DFT results

MgSn2O3 (Pnma) by Boltzmann equation in r²SCAN => ratio of coherence conductivity κc to total lattice thermal conductivity κL at 300 K (BTE with the r2SCAN functional) 8.98 %, κph anisotropy ratio (max/min, 300 K, r2SCAN-BTE) 2.30, lowest directional κL at 300 K (r2SCAN, phonon BTE) 2.75 W m⁻¹ K⁻¹, mean phonon Γ/ω (r2SCAN, 300 K) 3.1 %, r2SCAN direction-averaged lattice thermal conductivity κL at 300 K 4.01 W m⁻¹ K⁻¹